Simulation summary

Formula & Space group & System & Theory & Remark & Phonon thermal conductivity at 200 K [W m-1 K-1] & Phonon thermal conductivity at 400 K [W m-1 K-1] & Phonon thermal conductivity at 600 K [W m-1 K-1] \\
\hline
bixbyite diindium trioxide & Ia$\bar{3}$ & Pt substitutional on In, In site with S$_{6}$ point symmetry, q = +2, N$_{unpaired}$ = 1, no scattering by free carriers, 1×10²⁰ defects per cm³ & HSE06 (partly with r2SCAN force constants) + T-matrix and Boltzmann transport & the same calculation in r2SCAN missed its lab check on dopants that give free carriers; the defect's scattering is probably a little low; leaves out scattering by the defect's spin or reorientation & 18.6 & 8.60 & 5.90 \\
C & Fd-3m & Cr on C's site, charge -1, 1 unpaired electron, no free-carrier scattering, 1e20 defects/cm³ & HSE06 (partly with r2SCAN force constants) + T-matrix and Boltzmann transport & the same calculation in r2SCAN missed its lab check on dopants that give free carriers; leaves out scattering by the defect's spin or reorientation; rough, as its electronic state depends on the k-points & 1120 & 549 & 469 \\
wurtzite BeO & P63mc & Ga on Be's site, charge -1, no free-carrier scattering, 1e20 defects/cm³, averaged over directions & HSE06 (partly with r2SCAN force constants) + T-matrix and Boltzmann transport & the same calculation in r2SCAN missed its lab check on dopants that give free carriers; the defect's scattering is probably a little low & 134 & 102 & 81.0 \\
β-Si3N4 & P63/m & Hf on Si's site, charge -2, no free-carrier scattering, 1e20 defects/cm³, averaged over directions & PBEsol (partly with r2SCAN force constants) + T-matrix and Boltzmann transport & the same calculation in r2SCAN missed its lab check on dopants that give free carriers; the defect's scattering is probably a little low; this method makes the pure crystal's conductivity far too high & 50.6 & 35.0 & 27.5 \\
rock-salt magnesium monoxide & - & P interstitial defect, charge state -1, free-carrier scattering neglected, defect concentration 1 × 10²⁰ cm⁻³ & PBEsol (partly with r2SCAN force constants) + T-matrix and Boltzmann transport & the same calculation in r2SCAN missed its lab check on dopants that give free carriers; the defect's scattering is probably a little low & 41.3 & 25.3 & 17.9 \\
zinc-blende Ge$_{0.5}$Si$_{0.5}$ & F$\bar{4}$3m & Cr substitutional on Ge, ordered structure, charge state -1, 3 unpaired electrons, free-carrier scattering neglected, defect concentration 1 × 10²⁰ cm⁻³ & PBEsol (partly with r2SCAN force constants) + T-matrix and Boltzmann transport & the same calculation in r2SCAN missed its lab check on dopants that give free carriers; leaves out scattering by the defect's spin or reorientation; rough, as its electronic state depends on the k-points; the real, disordered material conducts heat much less well & 28.6 & 20.7 & 16.5 \\